First-principles data

- Si (silicon), chromium substitutional, charge 0, spin 1, about Td symmetry, nucleus: Si with 4 Si at 2.35 to 2.36 Å, 3.87 Å from the atom with the most spin, mean of 12 alike: PBEsol on HSE06 geometries (remark: may be spin-contaminated) atomic spin population (Voronoi partitioning) -0.004 electrons